DFT results

r2SCAN on HSE06 geometries run on monoclinic ZrO₂ (space group P2₁/c), substitutional Nb impurity at the Zr site next to a substitutional Cl impurity at the O site, charge 0, spin 1, on the O site with 3 Zr at a mean 2.09 Å, about C1 symmetry, nucleus: O with 1 Nb at 2.11 Å and 3 Zr at 2.14 to 2.26 Å, 2.11 Å from the atom with the most spin (remark: in a test radical the isotropic part was over 25% off the all-electron value) finished: ¹⁷O isotropic hyperfine coupling constant = -3.29 MHz, anisotropic ¹⁷O hyperfine coupling constant b (A∥ = a + 2b) = -2.75 MHz
r2SCAN+rVV10 on rescaled rev-vdW-DF2 geometries run on S diffusion toward the bulk at the Si-terminated TaSi₂(101̄2) surface, 1.0 S nm⁻², initial state: lowest-energy site ≤ 2.15 Å deep, final state: lowest-energy site 2.15–4.3 Å deep (remark: not checked against measurements; a host atom moved far off its site; metastable, as a structure with a displaced host atom lies over 1 eV lower; the saddle leads to a state with a displaced host atom; not the effective barrier, as the route passes a lower minimum that would trap the atom) finished: energy of the saddle point relative to the starting site, without zero-point energy = 1.18 eV
PBE0-D3(BJ)//ωB97X-D3(BJ) run on gas-phase dissociative electron attachment e⁻ + VO(OEt)3 → VO(OEt)2⁻ + OEt (remark: not checked against measurements; a structure keeps a stray imaginary mode) finished: thermochemical reaction threshold ΔE(0 K) = 2.22 eV
r2SCAN meta-GGA run on alpha-quartz GeO₂ (space group P3₁21), substitutional Y impurity at the Ge site next to a substitutional Al impurity at the Ge site, most stable geometry for each charge state (remark: not checked against measurements) finished: lowest eigenvalue of the elastic dipole tensor in charge state 0 (positive for lattice expansion) = -10.0 eV, intermediate eigenvalue of the elastic dipole tensor in charge state 0 (positive for lattice expansion) = 7.2 eV, P1 in the 0 charge state (elastic dipole principal values ordered P1 ≥ P2 ≥ P3, positive for dilatation of the crystal) = 12.0 eV
PBEsol on HSE06 geometries run on wurtzite GaN (space group P63mc), Ca on Ga's site next to Si on Ga's site, charge +1, spin 1/2, about C1 symmetry, nucleus: Ga with 4 N at 1.94 to 1.95 Å, 3.38 Å from the atom with the most spin finished: ⁶⁹Ga nuclear quadrupole coupling eQV_zz/h = -2.26 MHz, site spin magnetisation (Voronoi-cell integration) = -0.001 electrons
ωB97M-V/SMD//B3LYP-D4 run on second intermediate in the aqueous cleavage of the Si-N bond of SiCl(OH)2-NHSiH3 (a cluster model of nitride with leftover Cl) by F⁻, 3 further explicit waters, etchant at 1 mol/L, associative path; at this point: adduct finished: Si-N WBO (bond to leaving group) = 0.48, IAO charge on the central Si atom = 1.80 e, partial charge on the leaving nitrogen from intrinsic atomic orbital analysis = -0.97 e, WBI of the newly formed Si–F bond = 0.58
r2SCAN meta-GGA run on Pb2ZrTiO6 (space group R3m), interstitial Cr (remark: a lower state may be missing) finished: number of unpaired electrons (q = +1) = 3
HSE06 hybrid DFT run on α-quartz SiO₂ (space group P3₂21), O interstitial next to a substitutional S impurity at the O site, charge -1, spin 1/2, about C1 symmetry, nucleus: Si with 4 O at 1.59 to 1.64 Å, 2.89 Å from the atom with the most spin (remark: this charge is never the stable one) finished: site spin magnetisation (Voronoi-cell integration) = -0.004 electrons, atomic s spin population ρs (PAW sphere) = -0.002 electrons, PAW-sphere p spin population of the atom = -0.004 electrons, Nd↑ − Nd↓ in the atom's PAW sphere = -0.002 electrons
ωB97M-V/SMD//B3LYP-D4 run on Si–N bond scission by N(CH₃)₄⁺/OH⁻ in water for the Si(NH₂)F₂-NHSiH₃ cluster model of silicon nitride, associative route in 1 M pre-associated etchant with 3 extra explicit solvent waters (remark: this method missed its lab check) finished: electronic energy change on forming the reactant complex from the isolated reactants = -33.1 kJ mol⁻¹, electronic energy change from the separated reactants to the first intermediate (adduct) = -130.4 kJ mol⁻¹, electronic energy of the second transition state (hydrogen transfer) with respect to the isolated reactants = -63.8 kJ mol⁻¹, electronic energy of the second reaction intermediate (adduct) measured from the reactants at infinite separation = -77.4 kJ mol⁻¹, electronic energy of the third transition state (Si–N bond breaking with hydrogen transfer) with respect to the isolated reactants = -71.3 kJ mol⁻¹, electronic energy of the post-reaction complex with respect to the separated reactants = -155.0 kJ mol⁻¹
BEEF-vdW on rev-vdW-DF2 geometries run on clean β-Mo₂N (001) surface, ordered monolayer of the phosphonic acid C4H11O3P (R-PO(OH)2 → RPO3H* + ½ H2, R = butyl), 3.69 × 10¹⁴ molecules/cm², 2 per cell (remark: not checked against measurements; r2SCAN+rVV10's magnetism here may be an artefact) finished: bare-substrate work function = 4.06 eV
r2SCAN meta-GGA run on TiSi₂ (space group Cmcm), substitutional Fe impurity at the Ti site (remark: not checked against measurements) finished: Fe impurity formation energy, referenced to bulk Fe and bulk Ti = 2.79 eV
HSE06 hybrid DFT run on an O vacancy with added F near the interface of Si4O5N2 on Si(001), 4.7 Å into the amorphous Si4O5N2 from interface 1 (remark: one site in one model; not checked against measurements) finished: E_bind (isolated F atom reference, EF = EV + Eg/2 of Si, > 0 if bound) = 5.77 eV